First-principles data

DFT-PBEsol gives the (100) surface of Au2Ag (Pnma) (8.7 Å film) (remark: doubtful) a DOS within ~0.2 eV of EF of 0.305 states/eV per atom.
hybrid DFT (HSE06) gives the (110) surface of Sr2Sn2Bi (Cmmm) (8.7 Å film) (remark: doubtful: it includes the strain energy of another functional's geometry) a surface formation energy of 0.56 J/m^2.
SevenNet-l3i5 (machine-learned potential) predicts that orthorhombic Y₃Si (Pnma, no. 62) (remark: without LO-TO splitting) has a highest optical phonon frequency at Γ of 265 cm⁻¹.
DFT (r2SCAN) predicts that a neutral Y-on-Pt antisite (site 4 of 4) in Y2Pt9Ag (P4/mmm) (24-atom cell) has a DOS within ~0.4 eV of EF of 0.568 states/eV per atom.
BLYP gives orthorhombic WRhPt (Imm2, no. 44) (remark: doubtful: it includes the strain energy of another functional's geometry) a formation energy from the elements of -0.23 eV atom⁻¹.
DFT (r2SCAN) predicts that the neutral point defect V_S (site 5 of 6) in trigonal Cd₂Hg₃ZnS₆ (P3m1, no. 156) (48-atom supercell, referenced to the pure elements) has an E_form of 2.09 eV.
optPBE-vdW predicts that the hexagonal Zr₆GaBi₂ (10-10) surface (P-62m, no. 189) (19.9 Å thick) has a workfunction of 3.84 eV.
DFT-PBEsol predicts that orthorhombic Ta₂TiNb₃Mo₁₀ (Amm2, no. 38) has a bulk modulus of 242 GPa.